a-HfO2 slab with 6.7 surface OH per nm², reaction O-H* + HfCl4 → O-HfCl3* + HCl at a full inhibitor layer of phenylphosphonic acid (bound by PhPO3H2 + OH* → PC6H5O3* + H* + H2O; 3.3 per nm²), less one molecule per cell,, cell footprint 1.19 nm², gas pressure set to 10 Pa / transition-state theory on rev-vdW-DF2//r2SCAN+rVV10 (remark: not checked against measurements; from a constrained structure, not a true saddle; one patch of a glass that a learned potential made; the true top may be higher; with estimated vibrations) / lg(r_net / s⁻¹) per site, competing pathways excluded, T = 150 °C 0.0 / lg(r_net / s⁻¹) per site, competing pathways excluded, T = 250 °C 0.7 / lg(r_net / s⁻¹) per site, competing pathways excluded, T = 350 °C 0.4
amorphous SiO2 with 4.1 OH per nm², reaction O-[C4H12NSi]* + Mo(NMe2)4 → O-Mo(NMe2)3* + [C4H12NSi]NMe2 (Mo(NMe2)4 = tetrakis(dimethylamido)molybdenum) at a full inhibitor layer of bis(dimethylamino)dimethylsilane (bound by SiMe2(NMe2)2 + H* → SiC4H12N* + C2H7N; 2.1 per nm²), 1.45 nm² cell, gas at 10 Pa / transition-state theory on optB88-vdW//r2SCAN+rVV10 (remark: not checked against measurements; from a constrained structure, not a true saddle; its electronic state is in doubt; one patch of a glass that a learned potential made; the slab has a lower form; with estimated vibrations) / lg(r_net / s⁻¹) per site, competing pathways excluded, T = 150 °C -30.1 / lg(r_net / s⁻¹) per site, competing pathways excluded, T = 250 °C -25.3 / lg(r_net / s⁻¹) per site, competing pathways excluded, T = 350 °C -22.0